We ran HSE06 on neutral Al on the In site in In2GaAl2N5 [I-4m2] (50-atom simulation cell, with respect to the elemental phases) (remark: doubtful: it includes the strain energy of another functional's geometry) and found that its defect formation energy is -3.15 eV.
When B replacing Si (site 1 of 4) in WMoSi4C6 [P3m1] (1/16 substitution) is calculated with PBEsol, the density of states within about 0.4 eV of the Fermi level is 0.317 states/eV per atom.
When a (100) film of CoPt2Ni (about 9 Å thick ({110} on the underlying tetragonal axes)) is calculated with r²SCAN (remark: doubtful: the cell isn't fully relaxed), the density of states within about 0.2 eV of the Fermi level is 0.845 states/eV per atom, the spin polarisation near the Fermi level is -56.01 % and the largest spin moment on one atom is 2.284 μB.
When InVO4 [Cmcm] is calculated with SOGGA, the calculated widest gap near the Fermi level is 3.222 eV and the calculated gap between filled and empty levels is 3.222 eV.
We ran BLYP on the (110) TiW2Mn surface [F-43m] (slab thickness = 10.8 Å) and found that its calculated band gap is 0.00 eV.
We ran r²SCAN on a neutral H interstitial in Ba2Sr2Pd [P4/mmm] (30-atom cell) and found that its density of states within about 0.4 eV of the Fermi level is 0.751 states/eV per atom.
When TiTaPtAl3 [Amm2] is calculated with PBEsol, the density of states within about 0.4 eV of the Fermi level is 0.481 states/eV per atom.
We ran LDA on a neutral I-site vacancy (next to 2 Ca and 1 Cd) in Ca2CdI6 [C2/m] (27-atom simulation cell, with respect to the elemental phases) (remark: doubtful: it includes the strain energy of another functional's geometry) and found that its defect formation energy is 3.26 eV.